{"compound": "cubic cesium magnesium zinc fluoride Cs2MgZnF6", "space_group": "Fm-3m", "method": "PBEsol+U", "ΔH_mix relative to CsMgF3 (Pm-3m) and CsZnF3 (Pm-3m) [meV atom⁻¹]": 0.697}